Computed values

We ran HSE on Se-site Bi in rhombohedral Mg1 Se1 Te1 Zn1 (space group R3m, No. 160) (1 in 16) and found that its calculated widest band gap in the vicinity of the Fermi level is 1.243 eV, its calculated energy gap between occupied and unoccupied states is 0.881 eV, its cell spin magnetic moment is 1 μB and its largest atomic spin magnetic moment is 0.282 μB.
When a neutral Mg monovacancy (site 2 of 2) in tetragonal intermetallic Mg3Au12In (space group P4/mmm, No. 123) (32-atom cell) is calculated with r2SCAN-L, the electronic DOS in a window of about ±0.4 eV centered on the Fermi energy is 0.308 states/eV per atom.
When the (0001) surface of rhombohedral intermetallic Sc4Rh2Ga (space group R-3m, No. 166) (21.8 Å film) is calculated with LDA, the calculated bandgap energy is 0.0 eV.
When Fe9Al2Ga (space group Immm) is calculated with GGA-PBEsol, the cell volume per atom is 11 Å³ per atom.
We ran HSEsol on Zn-site Ga in trigonal lanthanum gold zinc arsenide LaAuZnAs2 (space group P3m1, No. 156) (1 in 9) and found that its electronic DOS in a window of about ±0.4 eV centered on the Fermi energy is 0.112 states/eV per atom.
When a neutral Pt vacancy in PtAl4Si (space group P4/mmm) (24-atom cell, from the pure elements) is calculated with SCAN+rVV10 (remark: doubtful: it includes the strain energy of another functional's geometry), the energy of formation is 5.7 eV.
When a neutral Mn monovacancy in tetragonal As1 Mn1 O1 Rh1 (space group P4/nmm, No. 129) (32-atom cell, from the pure elements) is calculated with HSE (remark: doubtful: it includes the strain energy of another functional's geometry), the energy of formation is 1.5 eV.
We ran MACE-MPA-0 (machine-learned potential) on the (11-20) surface of trigonal tantalum molybdenum nitride TaMoN2 (space group P-3m1, No. 164) (8.6 Å film) and found that its surface formation energy is 1.9 J/m².